Simulation summary

COSe (#160), (10-10) in-plane biaxial strain of +4.5%; TASK (remark: doubtful); electron effective mass m* 3.59 m₀
PNi2GaO6 (#146); DFT (r2SCAN); electron effective mass m* 0.41 m₀